DFT results

We ran DFT (r2SCAN) on Nb2RuAu (I4/mmm) and found that its plasma frequency is 6.20 eV, its v$_F$,rms is 5.58 ×10⁵ m/s, its product of resistivity and mean free path is 7.80 ×10⁻¹⁶ Ω m², its ħω_p,min is 5.76 eV, its maximum plasma frequency is 6.41 eV and its ρλ product along the best axis is 7.22 ×10⁻¹⁶ Ω m².
When CrMn2Rh9 (P4/mmm) is calculated with DFT (r2SCAN), the plasma frequency is 4.53 eV, the v$_F$,rms is 3.48 ×10⁵ m/s, the product of resistivity and mean free path is 9.17 ×10⁻¹⁶ Ω m², the ħω_p,min is 3.22 eV, the maximum plasma frequency is 5.05 eV and the ρλ product along the best axis is 7.45 ×10⁻¹⁶ Ω m².
When FeCr (Cmme) is calculated with DFT (r2SCAN), the plasma frequency is 4.58 eV, the v$_F$,rms is 3.66 ×10⁵ m/s, the product of resistivity and mean free path is 9.37 ×10⁻¹⁶ Ω m², the ħω_p,min is 1.80 eV, the maximum plasma frequency is 5.57 eV and the ρλ product along the best axis is 6.51 ×10⁻¹⁶ Ω m².
When IrPdZnGa (P4mm) is calculated with DFT (r2SCAN), the plasma frequency is 5.64 eV, the v$_F$,rms is 8.60 ×10⁵ m/s, the product of resistivity and mean free path is 14.4 ×10⁻¹⁶ Ω m², the ħω_p,min is 4.96 eV, the maximum plasma frequency is 5.95 eV and the ρλ product along the best axis is 12.9 ×10⁻¹⁶ Ω m².